DFT results

CaRhIr₂Ga₄ (R3̄m)
functional: r²SCAN
real part of the dielectric constant at a wavelength of 633 nm: 3.6
ε2 at 633 nm: 22

MgHfGa₆ (P4/mmm)
functional: r²SCAN
real part of the dielectric constant at a wavelength of 633 nm: -21
ε2 at 633 nm: 33